Formula & Symmetry & System & Theory & Result \\
\hline
WVS3Se & P3m1 & +0.5% biaxial strain in the (0001) plane & HSE06+D3(BJ) & volume 17.2 Å³ per atom \\
PN2F5 & P1, triclinic & - & r²SCAN+D3(BJ) & lowest optical phonon at the zone centre (negative if imaginary) 34.40 cm⁻¹ \\